Computed values

LAK on r2SCAN geometries run on amorphous Ga-Zn-O with Ga:Zn = 5:1, O atom (bonded to 3 Ga; 3.96 Å from the defect) at an O vacancy (charge 0; the missing O was bonded to 2 Ga and 2 Zn; nearest metals Zn at 1.6 Å, Ga at 1.6 Å, Zn at 2.2 Å, Ga at 2.3 Å and Ga at 3.2 Å) (remark: such values missed their lab check; a learned potential made the glass) finished: NQCC C_Q for ¹⁷O = 5.38 MHz
HSE06-D3(BJ)//r2SCAN+rVV10 run on otherwise H-covered Si(001)-(2×1) with SB steps (rebonded), reaction SiHCl3(g) → SiHCl2* + Cl* (dissociative adsorption; SiHCl2 goes to the Ge atom and Cl to the Si atom) at two neighbouring rebonded atoms at a step's foot (bare Si and bare Ge), 4.73 nm² slab cell (remark: not checked against measurements) finished: binding energy before reaction (negative if bound) = -0.63 eV, energy of reaction, from isolated reactants to product = -2.53 eV
PBE0-D3(BJ) run on gaseous Ni(CO)3(PF3) finished: Ni-C bond distance, center to ligand = 1.799 Å, Ni-P bond distance, center to ligand = 2.098 Å, intrinsic atomic orbital charge on the central Ni = 0.56 e, central-atom Ni charge from Bader charge analysis = 0.35 e
r2SCAN+rVV10 run on PH3 adsorbed on the clean TiN(100) surface, molecular adsorption, coverage 0.86 nm⁻² (remark: this method missed its lab check; the program warned about an electronic state) finished: ΔE_ads (negative means binding) = -0.68 eV
ωB97M-V/SMD//B3LYP-D4 with no outer waters run on aqueous [Ag(HSO4)(H2O)3], roughly tetrahedral, singlet, ligand bound by 1 sulfuryl O, protonated at sulfuryl O; ligand, in any protonation state: sulfate finished: Wiberg bond order from Ag to the ligand's sulfuryl O = 0.08, smallest WBI between Ag and a coordinated water molecule = 0.06, greatest Ag–O_w Wiberg index among the water ligands = 0.14
r2SCAN-D4//ωB97X-D3(BJ) run on gas-phase protolysis MoO2Br2 + HN(CH3)2 → MoO2(N(CH3)2)Br + HBr (remark: the same calculation in ωB97M-V missed its lab check on activation energies) finished: activation enthalpy at 298 K relative to the separated reactants on the singlet surface = 21.7 kJ/mol
scalar-relativistic PBE0 run on Na–Bi pair (neutral atoms, isolated), lowest-lying state found, measured from the free-atom dissociation limit (remark: not checked against measurements) finished: interatomic potential at 0.25 Å = 8709.7 eV, interatomic potential at 0.3 Å = 5609.7 eV, interatomic potential at 0.35 Å = 3795.8 eV, interatomic potential at 0.4 Å = 2663.9 eV, interatomic potential at 0.45 Å = 1912.8 eV, interatomic potential at 0.5 Å = 1396.5 eV
r²SCAN run on AlIr (space group Pm-3m, cubic), free-standing (110) slab, 1.06 nm thick,, thickness: 5 atomic layers, adsorbate: Cl (ordered, top side only), coverage: 7.9 atoms/nm² (remark: not checked against measurements; the adsorbed atoms are so close that they probably repel and overlap) finished: adsorption energy per Cl atom relative to ½ Cl2 (negative = bound, no ZPE) = -1.76 eV